Calculated properties

| crystal | space group | system | expt. | method | remark | result |
|---|---|---|---|---|---|---|
| Mg1 Y1 | Pm-3m, No. 221 | in the unit cell of MgLa | unstrained Mg1 Y1 (Pm-3m): shear modulus = 26.8 GPa (Voigt average from measured stiffnesses), C11 = 53.3 GPa, C12 = 36.4 GPa | HSE06 | - | average DOS within approximately ±0.2 eV of the Fermi level 0.925 states/eV per atom; mean Fermi velocity ⟨vF⟩ 4.205 10⁵ m/s; Voigt–Reuss–Hill shear modulus 21.42 GPa; aggregate Young's modulus Y (VRH) 50.60 GPa; C11 39.90 GPa; C12 19.73 GPa |
| Mo1 Ru5 Ta1 W1 | Cm, No. 8 | - | - | HSE06 | - | average DOS within approximately ±0.2 eV of the Fermi level 0.519 states/eV per atom |
| Pt1 Se6 Sn1 Ti1 | P3m1, No. 156 | - | - | r2SCAN+D3(BJ) | - | average DOS within approximately ±0.2 eV of the Fermi level 0.136 states/eV per atom |
| Co1 P2 U1 | P4/nmm, No. 129 | - | - | LDA+SOC | - | average DOS within approximately ±0.2 eV of the Fermi level 1.833 states/eV per atom; maximum local spin moment 0.721 Bohr magnetons; largest orbital moment magnitude on any atom 0.988 Bohr magnetons |
| Al3 Cu2 Hf1 Ni1 Sc2 | Amm2, No. 38 | +1.2% (001) biaxial strain | - | MS-PBEl | - | average DOS within approximately ±0.2 eV of the Fermi level 0.583 states/eV per atom |
| Al1 Mg2 | C2/c, No. 15 | - | - | r2SCAN | - | average DOS within approximately ±0.2 eV of the Fermi level 0.420 states/eV per atom |
| Ge1 In2 S1 Te2 | P3m1, No. 156 | - | - | r2SCAN | - | average DOS within approximately ±0.2 eV of the Fermi level 0.257 states/eV per atom |
| CsCl-type ScAs | Pm-3m | - | - | PBEsol | - | average DOS within approximately ±0.2 eV of the Fermi level 0.903 states/eV per atom |
| Ti2VSi3 | Amm2 | - | - | PBEsol | - | average DOS within approximately ±0.2 eV of the Fermi level 0.656 states/eV per atom |
| Pt3Fe2Ni2 | Imm2 | at 15 GPa | - | r2SCAN | - | average DOS within approximately ±0.2 eV of the Fermi level 0.747 states/eV per atom; degree of spin polarisation around EF -55.99 %; maximum local spin moment 3.030 Bohr magnetons |
| Ti2Al2C3 | C2/m | - | - | WC | - | average DOS within approximately ±0.2 eV of the Fermi level 0.397 states/eV per atom |
| Ga3 Na3 Se4 Te2 | - | 2D form | - | r2SCAN | - | average DOS within approximately ±0.2 eV of the Fermi level 0.297 states/eV per atom |
| germanium selenide | Pmma, No. 51 | - | - | HSE06+D3(BJ) | - | average DOS within approximately ±0.2 eV of the Fermi level 0.019 states/eV per atom |
| Co1 Fe4 Ta5 | P4/mmm, No. 123 | - | - | PBEsol+SOC | - | average DOS within approximately ±0.2 eV of the Fermi level 0.845 states/eV per atom; maximum local spin moment 1.173 Bohr magnetons; largest orbital moment magnitude on any atom 0.088 Bohr magnetons |
| IrCo2RuSi4 | Pmmm | at 5 GPa | - | r2SCAN | - | average DOS within approximately ±0.2 eV of the Fermi level 0.363 states/eV per atom |
| Ag2 Cu1 In2 | P-3m1, No. 164 | - | - | HSE06 | - | average DOS within approximately ±0.2 eV of the Fermi level 0.207 states/eV per atom |
| Hf2CrRh | P4/mmm | - | - | mTASK | - | average DOS within approximately ±0.2 eV of the Fermi level 0.516 states/eV per atom; mean Fermi velocity ⟨vF⟩ 3.601 10⁵ m/s; degree of spin polarisation around EF -40.21 %; maximum local spin moment 2.271 Bohr magnetons |
| Au1 C1 Nb2 | P63/mmc, No. 194 | +3% (11-20) biaxial strain | - | vdW-DF2 | - | average DOS within approximately ±0.2 eV of the Fermi level 0.569 states/eV per atom |
| Mn2B | I4/mcm | -1.5% biaxial strain in the (001) plane | - | vdW-DF2 | - | average DOS within approximately ±0.2 eV of the Fermi level 1.056 states/eV per atom; E(ε) − E(0) 6.411 meV/atom; mean in-plane normal stress in the tension-positive convention -7.226 GPa |
| VNi6Si | P4/mmm | +1.6% uniaxial strain along [100], other dimensions held | - | r2SCAN | - | average DOS within approximately ±0.2 eV of the Fermi level 0.727 states/eV per atom; E(ε) − E(0) 2.712 meV/atom; σ (uniaxial, tension positive) 5.141 GPa |
| B2 CoGa | Pm-3m, No. 221 | - | - | HISS | - | average DOS within approximately ±0.2 eV of the Fermi level 0.241 states/eV per atom; mean Fermi velocity ⟨vF⟩ 3.768 10⁵ m/s |
| Pd1 Ta3 | Cmmm, No. 65 | 4 GPa | - | HSE06 | - | average DOS within approximately ±0.2 eV of the Fermi level 0.775 states/eV per atom; mean Fermi velocity ⟨vF⟩ 4.666 10⁵ m/s |
| WAu4 | I4/m | - | - | LDA | doubtful: the average over energy may be far from the value at the Fermi level itself, and can even change the other way | average DOS within approximately ±0.2 eV of the Fermi level 0.979 states/eV per atom |
| Ag1 S2 Te1 | Pmn21, No. 31 | - | - | LDA | doubtful: the average over energy may be far from the value at the Fermi level itself, and can even change the other way | average DOS within approximately ±0.2 eV of the Fermi level 0.211 states/eV per atom |
| Ca1 Cr1 Mn1 P2 | I-4m2, No. 119 | - | - | PBEsol | - | average DOS within approximately ±0.2 eV of the Fermi level 0.576 states/eV per atom; degree of spin polarisation around EF -1.70 %; maximum local spin moment 1.615 Bohr magnetons |
| U2Ir2In | P4/mbm | - | - | HSE06 | - | average DOS within approximately ±0.2 eV of the Fermi level 0.653 states/eV per atom; degree of spin polarisation around EF 28.56 %; maximum local spin moment 1.859 Bohr magnetons |
| Au2 Ga2 Sr1 | P4/nmm, No. 129 | 4 GPa | - | PBEsol | - | average DOS within approximately ±0.2 eV of the Fermi level 0.424 states/eV per atom |
| Au1 Cu2 Ga1 Mg4 | R-3m, No. 166 | - | - | r2SCAN+SOC | - | average DOS within approximately ±0.2 eV of the Fermi level 0.260 states/eV per atom |
| ε-Ag3Sn | Pmmn | -2% biaxial strain in the (100) plane | - | HSE06 | - | average DOS within approximately ±0.2 eV of the Fermi level 0.206 states/eV per atom; E(ε) − E(0) 7.321 meV/atom; mean in-plane normal stress in the tension-positive convention -3.053 GPa |
| Eu2Zn7Al | P-4m2 | +1% uniaxial strain along [110] | - | HSE06 | doubtful | average DOS within approximately ±0.2 eV of the Fermi level 0.465 states/eV per atom |
| MnFe5Ga4 | P4/mmm | +2.25% shear strain between [100] and [001] | - | LDA | - | average DOS within approximately ±0.2 eV of the Fermi level 1.220 states/eV per atom; degree of spin polarisation around EF -17.01 %; maximum local spin moment 1.891 Bohr magnetons |
| Ca8 Co1 | Fm-3m, No. 225 | uniaxially strained by -0.75% along [110] | - | vdW-DF-C09 | doubtful | average DOS within approximately ±0.2 eV of the Fermi level 0.681 states/eV per atom |